r²SCAN+rVV10 predicts that polar orthorhombic (Pca21) HfO2 with Ce on 6.25% of the cation sites ((001) film at 0% biaxial strain, one quasi-random Hf30Ce2O64 cell, uniform polarization reversal through the tetragonal structure) (remark: this method missed its lab check; real films switch at far lower fields) has an intrinsic coercive field from the path's steepest slope (forward) of 16.5 MV/cm and an intrinsic coercive field from the path's steepest slope (backward) of 16.2 MV/cm.
rev-vdW-DF2 predicts that MoNI(ad) → MoI(ad) + N(ad) on β-Mo₂N(001) (Mo/N-terminated) (remark: this method missed its lab check; the barrier may be far too high, as the path may not begin at the reactant's lowest pose) has an activation barrier from the adsorbed reactant of 1.19 eV.
optB88-vdW//rev-vdW-DF2 predicts that the reaction TiCpCl3(g) + 12 Al(CH3)2Cl(g) + 5 H2(g) → Al3Ti(s) + 6 Al(CH3)Cl2(g) + 3 AlCl(g) + 23 CH3(g) (remark: this method missed its lab check, putting depositions too far uphill) has an electronic reaction energy of 43.74 eV, a reaction free energy with each gas at 1 bar (200 °C) of 32.78 eV, a reaction free energy with each gas at 1 bar (300 °C) of 30.79 eV and a reaction free energy with each gas at 1 bar (400 °C) of 28.83 eV.
rev-vdW-DF2 gives PF₂O* → PF₂* + O* on Rh(111) (remark: this method missed its lab check) an activation barrier from the adsorbed reactant of 1.41 eV.
BEEF-vdW on rescaled rev-vdW-DF2 geometries predicts that interstitial H in the subsurface of Si-terminated tetragonal WSi₂(112) (1.2 H atoms/nm², most stable site 2.15 to 4.3 Å deep) (remark: the same calculation in rev-vdW-DF2 missed its lab check on pure metals) has an absorption energy (H taken from gaseous ½ H2, negative if exothermic) of 1.20 eV and an energy relative to H on the surface of 1.78 eV.
r2SCAN gives ScNi2In in Fm-3m (remark: not checked against measurements) a share of the projected density of states at the Fermi level (Sc s orbitals) of 1 %, a share of the projected density of states at the Fermi level (Sc d orbitals) of 21 %, a share of the projected density of states at the Fermi level (Ni s orbitals) of 4 %, a share of the projected density of states at the Fermi level (Ni p orbitals) of 3 %, a share of the projected density of states at the Fermi level (Ni d orbitals) of 50 % and a share of the projected density of states at the Fermi level (In s orbitals) of 2 %.
optB88-vdW//r²SCAN+rVV10 gives trimethoxy(propyl)silane adsorbed on Si(100)-(2×1):H with one H per dimer atom (1.18 nm² cell) (remark: not checked against measurements) a molecular adsorption energy (negative if bound) of -0.71 eV.
r²SCAN+rVV10 predicts that an anatase TiO₂ supercell of 16 formula units with 2 Ti replaced by Al and 1 O vacancy (lowest arrangement found, stress-free, space group P2/m) (remark: not checked against measurements; its symmetry isn't settled) has a mean bond length of Ti of 1.933 Å, a shortest bond of Ti of 1.772 Å, an effective coordination number of Ti of 5.8, a largest displacement of Ti from its ideal site of 0.28 Å, a mean bond length of Al of 1.855 Å and a shortest bond of Al of 1.818 Å.
PBEsol predicts that (La, Al) co-substituted perovskite SrTiO₃ (1 La on Sr sites and 1 Al on Ti sites per 4 formula units) (lowest arrangement found, (110) film at -2% biaxial strain, space group Pm, pseudocubic axes a ≤ b, single domain at 0 K and fixed strain) (remark: the same calculation in r2SCAN+rVV10 missed its lab check; for one orientation of the dopants; the cell is polar, so this may be a frozen ferroelectric's response; its symmetry isn't settled; omits the quantum motion that keeps real SrTiO3 non-polar) has a lowest principal static permittivity of 44.6, a middle principal static permittivity of 81.0 and a highest principal static permittivity of 105.
PBEsol ΔSCF on r²SCAN+rVV10 geometries predicts that a C atom (bonded to 3 H and C, and to Ru of the surface) of intact adsorbed acetylacetone (enol) on pristine RuAl (110) facet (coverage 1.00 per nm²) (remark: not checked against measurements) has a core-level C 1s binding-energy shift (relative to C bonded to 3 H and C in gaseous Hacac, 1.50 Å from its heavy neighbour, after adding the adsorbate-free surface's work function) of -1.06 eV.
r²SCAN+rVV10 on rescaled r²SCAN geometries gives the bound B–vacancy pair, with the vacancy on the Al site, in CoAl in Pm-3m (B next to 8 Co and 6 Al, including the vacancy's formation, B taken from B2H6 with release of H2, removed Al referred to the pure element) (remark: not checked against measurements; run without spin, though r2SCAN would give the crystal moments) a solution energy (without zero-point energy) of 2.25 eV and a solution energy (with zero-point energy from r2SCAN) of 1.84 eV.
DD-PBE0 gives vacant O site in amorphous In–Ga–Zn oxide (In:Ga:Zn = 4:2:3) (remark: a learned potential made the glass; may be too deep; leaves out levels buried in the valence band; some of its traps are shallow in r2SCAN, and may ionise in a larger cell) a standard deviation over sites of the filled Kohn-Sham defect level (charge 0) of 0.42 eV.